Q: What does r2SCAN give for HfZr2NiIr2Al3 (Amm2)?
A: The mean interband ε2 from 800 to 2500 nm is 31.

Task: estimate the r2SCAN result for orthorhombic Mo2 V1 (Cmcm).
Answer: permittivity at 633 nm (ε1) -0.85 and permittivity at 633 nm (ε2) 29

Q: What does r2SCAN give for tetragonal Fe1 Ti4 Zn3 (P4/mmm)?
A: The shear modulus is 59.4 GPa, the Young's modulus is 153 GPa, the Poisson ratio is 0.29, the density is 6.17 g/cm³, the hydrostatic bulk modulus is 121 GPa and the universal anisotropy index is 1.9.

Q: What does r2SCAN give for monoclinic Al3 Si2 Tm2 (C2/m)?
A: The mean Bader basin volume (Tm) is 15.7 Å³, the mean Bader basin volume (Al) is 15.7 Å³ and the mean Bader basin volume (Si) is 24.9 Å³.

Q: What does r2SCAN+U give for Tl2HgNpCl8 (P2/m)?
A: The energy above hull is 29 meV/atom and the density is 4.62 g/cm³.

Task: estimate the r2SCAN result for TiCu4Au (F-43m).
Answer: field gradient Vzz (Ti) 0.00 ×10²¹ V/m², field gradient Vzz (Cu) -4.95 ×10²¹ V/m², field gradient's asymmetry (Cu) 0.00, quadrupole coupling size (Cu) 26.3 MHz, highest NQR line (Cu) 13.2 MHz and field gradient Vzz (Au) 0.00 ×10²¹ V/m²

Task: estimate the r2SCAN+rVV10 result for orthorhombic Cl5 Cs2 Mg1 Tl1 (Immm).
Answer: mean electron mass 1.20 m_e

Q: What does r2SCAN give for tetragonal Au1 Cu1 In1 Pt1 (I4̄m2)?
A: The electrons per atom (filled shells, Pt 5d) is 9.1, the band centre from the Fermi level (filled shells, Pt 5d) is -3.38 eV, the electrons per atom (filled shells, Cu 3d) is 9.8, the band centre from the Fermi level (filled shells, Cu 3d) is -2.78 eV, the electrons per atom (filled shells, Au 5d) is 9.6 and the band centre from the Fermi level (filled shells, Au 5d) is -5.34 eV.